{"compound": "Sr2CN2ClBr", "space_group": "Cm", "method": "r²SCAN", "electron band mass [m0]": 0.46}
{"compound": "Ca4PNBr2", "space_group": "P2/m", "method": "PET-OMAD-S (machine-learned potential)", "atomic volume [Å³ per atom]": 23.0}
{"compound": "SrCuFeB2", "space_group": "I-4m2", "method": "SevenNet-l3i5 (machine-learned potential)", "C44 [GPa]": 30.79, "Voigt-Reuss-Hill Poisson ratio ν_VRH": 0.298, "polycrystalline longitudinal sound velocity [km/s]": 5.255, "polycrystalline transverse sound velocity [km/s]": 2.820, "Debye temperature ΘD from the average sound velocity [K]": 384.1}
{"compound": "BaMgIn2", "space_group": "Fm-3m", "method": "r²SCAN", "min. optical phonon freq. at Γ (imag. as negative) [cm^-1]": 63.98}
{"compound": "LaCu2BiO2Se2", "space_group": "P4mm", "system": "(100) in-plane biaxial strain of +1.5%", "method": "AM05", "min. optical phonon freq. at Γ (imag. as negative) [cm^-1]": 43.02}
{"compound": "K4ICl7", "space_group": "P1", "method": "GGA-PBEsol", "remark": "doubtful", "cell length a [Å]": 6.432, "lattice parameter b [Å]": 6.437}
{"compound": "SnSe", "space_group": "P3m1", "method": "r²SCAN+rVV10", "density of states within about 0.2 eV of the Fermi energy [states/eV per atom]": 0.043}
{"compound": "Rb2OsO2F4", "space_group": "C2/m", "system": "+2.25% [010]/[100] shear strain", "method": "SevenNet-l3i5 (machine-learned potential)", "energy difference ΔE with respect to the unstrained lattice [meV per atom]": 0.300, "τ [GPa]": 0.246}